Ag2Au6InSb in C2, #5 by PET-OMat-S (machine-learned potential) -> transverse speed of sound in a polycrystal 0.911 km/s, elastic Debye temperature 115.5 K
PdNi2Ge2 in P1, #1, In replacing Pd (In(Pd)) (12-fold site), sublattice concentration 1/6 by r²SCAN -> density of states within about 0.4 eV of the Fermi level 0.419 states/eV per atom
Ti2CoAl (11-20) in R3m, #160, 4.3 Å slab by r²SCAN -> net moment 0.45 μB/atom
Sc2V2GeSi in P4mm, #99, As replacing Ge (As(Ge)), sublattice concentration 1/4 by r²SCAN+D3(BJ)-ATM -> density of states within about 0.4 eV of the Fermi level 0.598 states/eV per atom, spin polarisation near the Fermi level 2.92 %, net spin moment of the cell 4.873 μB, largest spin moment on one atom 0.280 μB